Ti-Ga compound Ti3Ga2 (P4/mbm, no. 127) by HSE => lowest optical-branch frequency at the BZ center (negative for an imaginary mode) 114.7 cm⁻¹
ordered Ga0.75Al0.25Sb0.25As0.75 (P3m1, no. 156) by HSE => calculated energy band gap 0.3 eV
BaAg2As2 (I4/mmm), -0.8% uniaxial strain along [001] by r²SCAN => DOS within ~0.2 eV of EF 0.329 states/eV per atom, E(ε) − E(0) 0.243 meV/atom, axial stress under uniaxial loading (tensile positive) -0.433 GPa
rubidium tribromide (RbBr3) (R-3m, no. 166) by HSE => calculated lowest direct bandgap 3.669 eV, C11 7.67 GPa, C12 5.80 GPa, C13 6.60 GPa, C33 14.33 GPa, C44 0.18 GPa